First-principles data

A neutral Ga vacancy (next to 1 In and 3 Te) in InGa2TeSe2 (space group P3m1) (48-atom cell, from the pure elements) was studied in r²SCAN+D4 (remark: doubtful: it includes the strain energy of another functional's geometry), where its energy of formation equals 2.25 eV.
Within PBEsol, a (101̄0)-oriented URhIn surface (space group P6̄2m, No. 189) (6.2 Å thick film) is found to have a surface formation energy of 1.59 J/m2.
Ti₃VO₆ (space group R3, No. 146) was studied in OFR2 (remark: doubtful: it includes the strain energy of another functional's geometry), where its ΔEf equals -2.93 eV/atom.
a (100)-oriented TiSi₂C₃ surface (space group Imm2, No. 44) (9.4 Å thick film) was studied in r²SCAN, where its VBM depth below vacuum equals 4.79 eV.
Sc₆BiSb₂Se₃ (space group C2/m, No. 12) was studied in PBEsol, where its density of states N(E) averaged over approximately EF ± 0.4 eV equals 0.482 states/eV per atom, its Voigt–Reuss–Hill shear modulus equals 45.15 GPa, its modulus of elasticity (Hill average) equals 113.6 GPa, its max. Γ phonon freq. (computed cell) equals 243.7 cm⁻¹, its enthalpy of mixing ΔH_mix from the R3̄m end members Sc₂BiSe and Sc₂SbSe equals 1.382 meV atom⁻¹ and its Hill-averaged Poisson ratio equals 0.258.
Pb substituting for Sb in NiSnSb (space group R-3m) (1 in 8) was studied in optB88-vdW (remark: doubtful: it includes the strain energy of another functional's geometry), where its substitutional energy equals 0.22 eV.
a (101)-oriented WGe₂ surface (space group I4/mmm, No. 139) (15.3 Å thick film) was studied in r²SCAN+SOC, where its computed Eg equals 0.00 eV.
Within HSE06, a (100)-oriented Au₈Ga₃Sn₂ surface (space group C2/m, No. 12) (6.7 Å thick film) is found to have a computed Eg of 0.00 eV.
Within r²SCAN+rVV10, substitutional phosphorus on the silicon site (P(Si)) (next to 1 Al and 6 Mn) in Mn₃Al₂Si₃ (space group P1̄, No. 2) (1 out of 12) (remark: doubtful) is found to have a M_tot per cell of 10.94 μB.
Within PBEsol, substitutional vanadium on the chromium site in NaCrF₆ (space group R3̄, No. 148) (1 out of 4) is found to have a density of states N(E) averaged over approximately EF ± 0.4 eV of 0.393 states/eV per atom, a DOS spin polarization near EF of 99.48 %, a M_tot per cell of 3 μB and a maximum local spin moment of 0.867 μB.
Au₈In (space group C2/m, No. 12) was studied in r²SCAN, where its bulk modulus K equals 142 GPa.
Within PBEsol, the (11-20) surface of Hf6SnC (space group R-3) (4.2 Å film) is found to have a density of states N(E) averaged over approximately EF ± 0.2 eV of 1.149 states/eV per atom.
Substitutional iridium on the magnesium site (Ir(Mg)) in NaCl-type MgSe (1 out of 16) was studied in TPSS (remark: doubtful: the run may have ended in a false, metastable or unconverged electronic or spin state), where its M_tot per cell equals 0.002 μB and its maximum local spin moment equals 0.006 μB.
Within r²SCAN, CsSrBiBr₆ (space group P312, No. 149) is found to have a bulk modulus K of 9 GPa.
Co₂Ga₂Ge (space group P3̄m1, No. 164) was studied in MACE-MPA-0 (machine-learned potential), where its ΔEf equals -0.26 eV/atom.
a (001)-oriented Nb₆Mo₅Cu surface (space group Immm, No. 71) (6.7 Å thick film) was studied in HSE06, where its density of states N(E) averaged over approximately EF ± 0.2 eV equals 0.807 states/eV per atom.
Within PBEsol, substitutional cobalt on the nickel site (Co(Ni)) in Ca₂Ni₆GeC (space group R3̄m, No. 166) (1 out of 24) is found to have a substitutional energy of 0.36 eV.
Cu4Ge2Te3Se3 (space group P1) was studied in MACE-MPA-0 (machine-learned potential), where its ΔEf equals -0.18 eV/atom.
A neutral vacant zinc site (Vac(Zn)) (site 1 of 3) in CdHg₂Zn₃Te₆ (space group Cm, No. 8) (relative to the pure elements, supercell of 36 atoms) was studied in HSE06 (remark: doubtful: it includes the strain energy of another functional's geometry), where its energy of formation equals 3.08 eV.
Substitutional hafnium on the niobium site (Hf(Nb)) in TaNbMoP₃ (space group Amm2, No. 38) (1 out of 5) was studied in r²SCAN, where its density of states N(E) averaged over approximately EF ± 0.4 eV equals 0.265 states/eV per atom.
A neutral vacant phosphorus site (Vac(P)) in BaPdP (space group P6̄m2, No. 187) (relative to the pure elements, supercell of 24 atoms) was studied in HSE06 (remark: doubtful: it includes the strain energy of another functional's geometry), where its energy of formation equals 1.70 eV.
a (010)-oriented In₂SnTeO₈ surface (space group Cmmm, No. 65) (10.5 Å thick film) was studied in HSE12s+SOC, where its VBM depth below vacuum equals 8.81 eV.
Substitutional bromine on the sulfur site (Br(S)) (next to 3 Mo) in WMoSTe₃ (space group P3m1, No. 156) (1 out of 6) was studied in HSE06, where its computed maximum bandgap in the neighbourhood of the Fermi energy equals 0.511 eV and its computed electronic gap between occupied and empty levels equals 0.000 eV.
Within r²SCAN, the (110) surface of Hf2InB2 (space group Cmmm) (9.1 Å film) is found to have a surface formation energy of 2.26 J/m2.
Within SCAN+rVV10, a (101̄0)-oriented Hf₂Zr₇ surface (space group P6̄2m, No. 189) (22.4 Å thick film) is found to have a density of states N(E) averaged over approximately EF ± 0.2 eV of 1.226 states/eV per atom.
Within PET-OMAD-S (machine-learned potential), a (110)-oriented MoPd₈ surface (space group I4/mmm, No. 139) (11.6 Å thick film) is found to have a surface formation energy of 1.64 J/m2.
Within HISS+SOC, the (100) surface of Ti2Pt2Pd (space group P4/mbm) (10.9 Å film) is found to have a work function φ of 4.39 eV.
Within HSEsol, a (001)-oriented YScIr surface (space group Pnma, No. 62) (12.8 Å thick film) is found to have a computed Eg of 0.00 eV.
Within PBEsol, a neutral Mg vacancy (next to 10 Mg and 2 Zn) in Mg14ZnSi (space group P-6m2) (32-atom cell) is found to have a density of states N(E) averaged over approximately EF ± 0.4 eV of 0.403 states/eV per atom.
Within SevenNet-0 (machine-learned potential), Nb₂GeO₆ (space group Cc, No. 9) is found to have a ΔEf of -2.30 eV/atom.
Within r²SCAN+rVV10, a neutral vacant nitrogen site (Vac(N)) (site 4 of 6) in BaWN₃ (space group P1, No. 1) (relative to the pure elements, supercell of 30 atoms) is found to have an energy of formation of 2.82 eV.
a (110)-oriented Mg₂Y₃Au₂AgIn surface (space group Amm2, No. 38) (5.8 Å thick film) was studied in r²SCAN, where its surface formation energy equals 1.24 J/m2.